Computed values

LiVTe2 (space group P63/mmc); SCAN0; V/N 20.9 Å³/atom
HfSnPt2Se8 (space group P2/m, no. 10), +2.4% uniaxial strain along [100]; LDA; V/N 22.1 Å³/atom
Ba3MgO (space group Pm-3m, no. 221); OFR2; V/N 33.7 Å³/atom
TiSnTaSe6 (space group P3m1, no. 156); r2SCAN+rVV10; V/N 23.5 Å³/atom
ZrMo3CN (space group Imm2, no. 44); r2SCAN; V/N 12.9 Å³/atom
ZnAu2Al (space group P4/mmm); AM05; V/N 15.6 Å³/atom
PdGeS2Se (space group C2/m, no. 12); r2SCAN+rVV10; V/N 22.4 Å³/atom
ZnGeS3 (space group R-3); PBEsol; V/N 19.0 Å³/atom
TlSnGaF6 (space group P3); rVV10; V/N 16.3 Å³/atom
TaVWRu (space group P4mm, no. 99), -3% uniaxial strain along [110]; HSE06; V/N 14.9 Å³/atom
ordered Ga0.5Al0.5P (space group P-4m2, no. 115), -0.8% biaxial strain in the (110) plane; GFN1-xTB (tight binding); V/N 21.8 Å³/atom
LaInCN2O2 (space group P3m1, no. 156); LDA; V/N 14.2 Å³/atom